Calculated properties

Compound  Symmetry  System  Method  Remark  Mean electron mass [m_e]
SrAl2S4  No. 97  -  r2SCAN  -  0.59
FeSi2  No. 64  at a pressure of 4 GPa  HSE06  doubtful: two programs disagree under PBEsol  2.69
KTlI2  No. 166  -  GLLB-SC  -  0.49
BaPdS2  No. 63  -  HSE06  -  0.50
Ca6Si2NF  No. 225  -  HLE17  -  0.14
Ge2Si3  Imma  +2% biaxial strain in the (010) plane  r2SCAN  doubtful  0.27
C18H12As4  No. 2  -  BEEF-vdW  doubtful: the cells may differ in a second way, such as a distortion that only some of them made, so their differences needn't come from the stated change  0.75
Cd2Mn2SSe3  P1  +1.2% uniaxial strain along [001]  HSE06  -  0.19